compound & space group & functional & result \\
\hline
B2 TlMg & Pm-3m & DFT-r2SCAN & interband imaginary permittivity ε″ at 3 eV 11; interband imaginary permittivity ε″ at 5 eV 1.4 \\
tetragonal Au$_2$Sr$_3$ & P4/mbm & DFT-r2SCAN & interband imaginary permittivity ε″ at 0.5 eV 54; interband imaginary permittivity ε″ at 0.75 eV 50; interband imaginary permittivity ε″ at 1 eV 40; interband imaginary permittivity ε″ at 1.25 eV 28; interband imaginary permittivity ε″ at 1.5 eV 19; interband imaginary permittivity ε″ at 2 eV 7.8 \\
orthorhombic ZrHfSb & Pnma & DFT-r2SCAN & interband imaginary permittivity ε″ at 3 eV 14; interband imaginary permittivity ε″ at 5 eV 8.9 \\
orthorhombic Pt$_5$YSi$_2$ & Immm & DFT-r2SCAN & interband imaginary permittivity ε″ at 3 eV 12; interband imaginary permittivity ε″ at 5 eV 7.5 \\
rhombohedral Cu$_4$HfSc$_3$ & R-3m & DFT-r2SCAN & interband imaginary permittivity ε″ at 0.5 eV 71; interband imaginary permittivity ε″ at 0.75 eV 43; interband imaginary permittivity ε″ at 1 eV 19; interband imaginary permittivity ε″ at 1.25 eV 12; interband imaginary permittivity ε″ at 1.5 eV 9.4; interband imaginary permittivity ε″ at 2 eV 8.6 \\
tetragonal Zn$_2$NbTi$_3$ & P4/mmm & DFT-r2SCAN & interband imaginary permittivity ε″ at 3 eV 13; interband imaginary permittivity ε″ at 5 eV 8.6 \\
Ca2Ir4SnGe3 & P-4m2 & DFT-r2SCAN & interband imaginary permittivity ε″ at 3 eV 9.0; interband imaginary permittivity ε″ at 5 eV 6.3 \\
orthorhombic Pd$_5$Ba$_2$P$_4$ & Fmmm & DFT-r2SCAN & interband imaginary permittivity ε″ at 0.5 eV 51; interband imaginary permittivity ε″ at 0.75 eV 28; interband imaginary permittivity ε″ at 1 eV 26; interband imaginary permittivity ε″ at 1.25 eV 17; interband imaginary permittivity ε″ at 1.5 eV 14; interband imaginary permittivity ε″ at 2 eV 11 \\